{"compound": "subsurface interstitial O under the Si/Ti-terminated C54-TiSi2(131) surface", "system": "axes a < b < c, the most weakly bound atom of an adsorbed layer of 5.4 O atoms/nm² (4 per cell), with the others left on the surface, most stable site up to 2.15 Å deep", "method": "RPBE on rescaled rev-vdW-DF2 geometries", "remark": "the same calculation in rev-vdW-DF2 missed its lab check on pure metals; metastable, as a structure with another adatom moved lies lower", "energy relative to O on the surface [eV]": 1.89}